With GGA-PBEsol, we obtain for a neutral Li interstitial defect in LuY3La2O9 (space group P3m1) (calculated in a cell of 45 atoms) a total spin moment per cell of 1 μB and a maximum atom-resolved spin moment of 0.043 μB.

Calculations on P on the S site (site 2 of 3) in ordered CdS0.6Te0.4 (space group Cm) (on 1 of 9 sublattice sites) with r²SCAN (remark: doubtful: the moment doesn't fit the electron count, so bands are partly filled on this k-mesh) yield a total spin moment per cell of 0.552 μB and a maximum atom-resolved spin moment of 0.115 μB.